First-principles data

| Formula | Symmetry | Functional | Energy separation between the two highest valence bands [eV] |
|---|---|---|---|
| LuRbSe2 | P63/mmc | r2SCAN+rVV10 | 0.00 |
| AlSe2H | Pma2 | r2SCAN+rVV10 | 0.00 |